Compound, Case, Theory, Remark, EA [eV]
Bi3AsSe6, "nanosheet, uniaxial ε = +4.8% along the shortest lattice translation", PW91+SOC, doubtful, 5.62
BiSc2SbSe4Te2, nanosheet, WC, doubtful, 3.07